First-principles data

compound  symmetry  system  method  result
β-TaNO  P21/c  +0.75% uniaxial strain along [100]  DFT (LDA)  longest O–X distance (X = first-shell neighbor) 2.134 Å; mean lateral strain ε_lat -0.196 %
hexagonal AuAlSe2  P63/mmc  -  SevenNet-0 (machine-learned potential)  E_f -0.56 eV/atom